Calculated properties

r²SCAN with HSE06's shift predicts that amorphous SiCaMgON (26.5 at.% Si, 12.8 at.% Ca, 4.9 at.% Mg, 26.2 at.% O and 29.6 at.% N) (remark: a learned potential made the glass) has a calculated Tauc band gap of 4.822 eV and an index of refraction at 633 nm of 1.844. r²SCAN with HSE06's shift gives amorphous Al69Si26B5 oxide (remark: a learned potential made the glass) a calculated Tauc band gap of 5.816 eV and an index of refraction at 633 nm of 1.624.